Computed values

According to r²SCAN+rVV10, a Cd3Se2S(33-1) slab [Cc, #9] has a surface energy of 0.51 J/m2.
According to r²SCAN, the (13-4) surface plane of niobium vanadium oxide Nb2V4O9 [Cc, #9] has a surface energy of 1.42 J/m2.
According to r²SCAN, a RbB2F7(100) slab [C2, #5] has a surface energy of 0.13 J/m2.
At the PBEsol level, a Zr5C4Sb(0001) slab [P6_3/mmc, #194] shows a surface energy of 1.54 J/m2.
At the r²SCAN level, the (10-10) surface plane of silver indium sulfide AgInS2 [P6_3mc, #186] shows a surface energy of 0.31 J/m2.
According to r²SCAN, the (011) surface plane of hafnium titanium manganese boride HfTi10MnB24 [Cmmm, #65] has a surface energy of 3.34 J/m2.
At the r²SCAN level, the (101) surface plane of tantalum copper silicide TaCuSi [Pnma, #62] shows a surface energy of 2.32 J/m2.
At the r²SCAN level, an intermetallic MnAl2(100) slab [C2/c, #15] shows a surface energy of 1.34 J/m2.
According to r²SCAN, a MnTi6C6N(3-2-12) slab [R-3, #148] has a surface energy of 1.66 J/m2.
According to r²SCAN, the (100) surface of Co4NiGa5 [P4/m] has a surface energy of 1.83 J/m2.
At the r²SCAN level, the (211) surface of ScFe4Si2 [Pnnm] shows a surface energy of 2.12 J/m2.
At the PBEsol level, a W2Ta2HfB4C3(10-11) slab [P-6m2, #187] shows a surface energy of 3.67 J/m2.
At the r²SCAN level, the (11-20) surface plane of sodium nitride NaN3 [R-3m, #166] shows a surface energy of 0.25 J/m2.
At the r²SCAN+U level, the (10-13) surface of FeSc2AlO6 [P-6m2] shows a surface energy of 1.56 J/m2.
According to PBEsol, the (11-22) surface of ZrNb3Fe8 [P3m1] has a surface energy of 3.01 J/m2.
According to r²SCAN+U, the (01-12) surface plane of strontium manganese fluoride SrMnF6 [R-3, #148] has a surface energy of 0.30 J/m2.
According to r²SCAN, a double perovskite CuCs2SbCl6(111) slab has a surface energy of 0.12 J/m2.
At the PBEsol level, a Sn2Co4Ti2HfSb(011) slab [Imm2, #44] shows a surface energy of 2.04 J/m2.
At the r²SCAN level, an AlRu2Mn2Zr7O2(110) slab [Imm2, #44] shows a surface energy of 2.04 J/m2.
According to r²SCAN+rVV10, an ordered GaSb0.5As0.5(110) slab [Pna2_1, #33] has a surface energy of 0.67 J/m2.
At the r²SCAN level, the (101) surface plane of vanadium ruthenium silicide VRu3Si2 [P4/nmm, #129] shows a surface energy of 2.13 J/m2.
According to r²SCAN, the (100) surface plane of magnesium scandium zirconium nitride MgScZrN3 [Cmcm, #63] has a surface energy of 1.31 J/m2.
At the r²SCAN level, an intermetallic ScNi2Pd4(151) slab [Cmmm, #65] shows a surface energy of 1.74 J/m2.
At the r²SCAN level, an intermetallic Ca4Y2Mn3Al9(100) slab [P-3m1, #164] shows a surface energy of 1.16 J/m2.
According to r²SCAN, an intermetallic LuTaRu4Sn2(100) slab [P4/mmm, #123] has a surface energy of 2.08 J/m2.
According to r²SCAN+rVV10, the (112) surface plane of gold arsenide AuAs3 [I-42d, #122] has a surface energy of 0.43 J/m2.
At the r²SCAN+rVV10 level, a NiAs-type MnTe(10-10) slab shows a surface energy of 0.61 J/m2.
According to r²SCAN, the (102) surface of Nb4V12BeB9 [P4/mcc] has a surface energy of 3.27 J/m2.
At the r²SCAN level, the (10-10) surface plane of lithium iron aluminum hydride LiFeAlH6 [P31c, #159] (NSP calculation) shows a surface energy of 0.78 J/m2.
At the r²SCAN level, the (001) surface plane of calcium iron iridium silicide Ca2Fe3IrSi4 [P1, #1] shows a surface energy of 1.42 J/m2.
According to r²SCAN+rVV10, a Hg4Po3Te(120) slab [Pm, #6] (remark: perhaps lowered by a distortion) has a surface energy of 0.21 J/m2.
According to r²SCAN, a GeS(10-11) slab [P6_3mc, #186] (remark: perhaps lowered by a distortion) has a surface energy of 0.22 J/m2.